First-principles data

Within optB88-vdW//rev-vdW-DF2, CH3N(CH3)CH2CHCH2 on the Al/Cu-terminated (101) facet of the θ phase of CuAl2 (remark: the same calculation in rev-vdW-DF2 missed its lab check) is found to have an adsorption energy E_ads (negative = bound) of -1.50 eV and a reaction energy to form it from the gases CH4, NH3 and H2 of 3.80 eV.